Calculations on an H atom (neighbours In at 1.85 Å (which has 4 O), Zn at 1.91 Å (4 O); nearest O at 2.56 and 2.57 Å) at interstitial H (charge -1; as H on metal; nearest metals In at 1.9 Å, Zn at 1.9 Å, Zn at 3.0 Å, In at 3.1 Å and In at 3.3 Å) in amorphous In-Ga-Zn oxide (In:Ga:Zn = 5:1:6) with LAK on r2SCAN geometries (remark: such values missed their lab check, which had only other elements; a learned potential made the glass; usually not the lowest form at this charge) yield a ²H NMR quadrupolar coupling parameter C_Q of 0.049 MHz and a quadrupole asymmetry parameter η of 0.25.